Simulation summary

monoclinic ZrO2 (P21/c) alloyed with Ca and W at 3.12% and 3.12% of the metal sites, respectively, stress-free, one quasi-random Zr30CaWO64 cell
functional: HSE06 on r²SCAN+rVV10 geometries
remark: not checked against measurements
calculated band gap (counting any defect levels): 3.84 eV

subsurface interstitial H under the Rh(100) surface, the most weakly bound atom of an adsorbed layer of 10.4 H atoms/nm² (6 per cell), with the others left on the surface, most stable site up to 2.15 Å deep
functional: BEEF-vdW on rescaled rev-vdW-DF2 geometries
remark: the same calculation in rev-vdW-DF2 missed its lab check on pure metals
energy relative to H on the surface: 0.77 eV

dissociation of adsorbed Si3H8 into adsorbed SiH3SiHSiH3 and H on the Br-covered, Si-terminated Mo3Si(110) surface (7.4 Br nm⁻²), 1.35 nm² cell
functional: rev-vdW-DF2
remark: this method missed its lab check on clean surfaces' barriers; the layer rearranges into a higher form than its reference, and a lower one may exist; the saddle has no imaginary mode on a rigid slab
reverse activation barrier from the separately adsorbed products: 0.31 eV

Ni3Si (Pm-3m), Cu migration by the vacancy mechanism, on Ni's site, paired with a vacancy of Ni
functional: optB86b-vdW on r²SCAN geometries
remark: not checked against measurements
solute-vacancy binding energy (positive if they attract): 0.07 eV

m-WO3(001), clean surface, etch step *W + *OH + HF(g) → *W-F + H2O(g) (HF turning OH into H2O; once the site has reacted with 1 HF), 1.08 nm² cell
functional: RPBE//r²SCAN+rVV10
remark: not checked against measurements; a better way to the gas may need less
desorption energy of the gaseous product: 1.45 eV

individual Mn adatom on Ta(110) at +3% (tensile) in-plane biaxial strain
functional: PBEsol
remark: the same calculation in r2SCAN+rVV10 missed its lab check on metal adatoms
adsorption energy from the free atom (negative if bound): -3.836 eV

N2H4* → NH2NH* + H* on Mo(110) precovered with 3.6 PF3/nm², 1.12 nm² cell
functional: harmonic transition-state theory on r²SCAN+rVV10//rev-vdW-DF2
remark: the same calculation in rev-vdW-DF2 missed its lab check on clean surfaces' barriers; the barrier may be too high, as the path starts above the reactants' lowest state
log10 of the forward rate constant in s⁻¹ (200 °C): 4.4
log10 of the forward rate constant in s⁻¹ (300 °C): 5.9
log10 of the forward rate constant in s⁻¹ (400 °C): 7.0
log10 of the backward rate constant in s⁻¹ (300 °C, per site at unit coverages): -3.5

TaN/o-Hf0.5Zr0.5O2/TaN stack in short circuit ((001)-oriented Pca2_1 film, Ta-terminated (111) electrodes), 8 cation planes thick, ordered alloy, rock-salt TaN strained to fit the film, abrupt single-domain model, polarization counted from cubic fluorite, with 1/2 O added for each outermost cation at its top interface, polarized away from the top interface
functional: RPBE on r²SCAN+rVV10 geometries
remark: not checked against measurements; an electrode reconstructed; an electrode reconstructed in the reference capacitor; includes any change in the interface's reconstruction
energy change from the stoichiometric interface (relative to O2 at 0 K, uncorrected): -4.53 eV per O added